Computed values

r²SCAN+rVV10 predicts that the band of the antisymmetric Zr-Cl stretch of Cl bonded to Zr (one mode per cell) at the reacting site after the step Hf-O-H* + ZrCl4 → Hf-O-ZrCl3* + HCl (earlier: HfCl4 binds at O-H and loses Cl as HCl, then H2O replaces the grafted group's Cl with OH, releasing HCl (three times)) on hydroxylated (101) face of α-cristobalite SiO$_2$ with 4.9 OH nm⁻² present as single silanols (slab model with a cell area of 1.6 nm²) (remark: not checked against measurements; the product may have lower forms) has an I$_{IR}$ per cell (E ⊥ surface) of 46 km/mol.
r²SCAN+rVV10 gives the band of the skeletal bend at CH bonded to two C and Hf (mixed with the skeletal bend at Hf bonded to five C and three N; bend of CH bonded to two C and Hf; the higher in wavenumber of 2 such; 2 modes per cell) at the reacting site after the step N-H* + HfCp(NMe2)3 → N-Hf(C5H5)(NMe2)2* + HNMe2 on (0001)-oriented β-Si$_3$N$_4$ with 6.0 NH$_2$ and 6.0 NH surface species per nm² (slab model with a cell area of 1.5 nm²) (remark: not checked against measurements; the product may have lower forms) an I$_{IR}$ per cell (E ⊥ surface) of 0.1 km/mol.
PBEsol predicts that the band of the Ge-H stretch of GeH bonded to three Ge (4 modes per cell) on dimerized Ge(100)-(2×1) slab with one Ge–SH and one Ge–H bond per dimer (all Ge–SH on the same side of the row) (slab model with a cell area of 1.3 nm²) (remark: not checked against measurements) has an I$_{IR}$ per cell (E ⊥ surface) of 36 km/mol.
PBEsol predicts that the band of the antisymmetric deformation of CH3 bonded to N (the higher in wavenumber of 2 such; 3 modes per cell) at the reacting site after the step Si-H* + Hf(NEtMe)4 → Si-Hf(NEtMe)3* + HNEtMe on Si(111) with each topmost Si atom capped by a single H (slab model with a cell area of 1.2 nm²) (remark: not checked against measurements; the product may have lower forms; rough, from few k-points) has a sum of the two in-plane components of the infrared intensity per cell of 40 km/mol.
rev-vdW-DF2 predicts that the band of the bend of OH bonded to three Mg (the lower in wavenumber of 2 such; 2 modes per cell) at the reacting site after the step O-H* + HfCl4 → O-HfCl3* + HCl on hydroxylated MgO(111), with 13.1 bridging OH per nm² (slab model with a cell area of 0.9 nm²) (remark: not checked against measurements; the product may have lower forms; less sure, as it couples to atoms that were held) has an I$_{IR}$ per cell (E ⊥ surface) of 15 km/mol.
rev-vdW-DF2 predicts that the band of the rock of NH2 bonded to Al (mixed with the rock of CH3 bonded to Si; one mode per cell) at the reacting site after the step N-H* + SiMe3(NMe2) → N-SiMe3* + HNMe2 on AlN(10-10) surface with each top-layer Al capped by one NH$_2$ and each top-layer N by one H (slab model with a cell area of 0.9 nm²) (remark: not checked against measurements; the product may have lower forms) has an I$_{IR}$ per cell (E ⊥ surface) of 0.3 km/mol.
PBEsol gives the band of the C-C stretch of CH bonded to two C and Hf (mixed with the C-C stretch of CH bonded to two C; bend of CH bonded to two C and Hf; the 3rd highest in wavenumber of 4 such; one mode per cell) at the reacting site after the step O-H* + Hf(MeCp)2Me(OMe) → O-Hf(MeCp)2(OMe)* + CH4 on hydroxylated α-Al2O3(0001), with 15.3 bridging OH per nm² (1.4 nm² cell) (remark: not checked against measurements; the product may have lower forms; rough, from few k-points) a sum of the two in-plane components of the infrared intensity per cell of 6.9 km/mol.
r²SCAN+rVV10 gives the band of the bend of OH bonded to two Ta (the lower in wavenumber of 2 such; one mode per cell) on a-Ta$_2$O$_5$ terminated by OH at an areal density of 4.7 nm⁻² (slab model with a cell area of 1.3 nm²) (remark: not checked against measurements; one small patch, and a learned potential made the glass) an I$_{IR}$ per cell (E ⊥ surface) of 32 km/mol.
PBEsol gives the band of the symmetric C-H stretch of CH2 bonded to C and Zn (one mode per cell) at the reacting site after the step O-H* + ZnEt2 → O-ZnEt* + C2H6 on hydroxylated monoclinic HfO2(-111), with 2.3 terminal OH and 2.3 bridging OH per nm² (1.3 nm² cell) (remark: not checked against measurements; the product may have lower forms) an I$_{IR}$ per cell (E ⊥ surface) of 6.2 km/mol.